Computed values

## BiSb (P2/c), (001) surface, 6.4 Å film
DFT (PBEsol) results
vacuum work function: 3.80 eV

## chalcopyrite zinc tin antimonide(110), slab thickness = 8.8 Å
DFT (PBE) results
conduction band minimum below the vacuum level: 4.39 eV